Simulation summary

Task: estimate the GGA-PBEsol result for Ta3Pd (space group Pm-3n, #223) (remark: doubtful: the average over energy may be far from the value at the Fermi level itself, and can even change the other way).
Answer: DOS near EF (about ±0.4 eV) 0.990 states/eV per atom